Simulation summary

| Formula | System | Functional | Remark | Bond-breaking enthalpy at 298 K [kJ/mol] |
|---|---|---|---|---|
| gas-phase reaction BCl2(Me-amd) → BCl(Me-amd) + Cl | Me-amd: N,N'-dimethylacetamidinato | ωB97M(2)//PBE0-D3(BJ) | not checked against measurements | 437.2 |
| gas-phase reaction MnBr(CO)5 → Mn(CO)5 + Br | - | r2SCAN-D4//PBE0-D3(BJ) | - | 255.6 |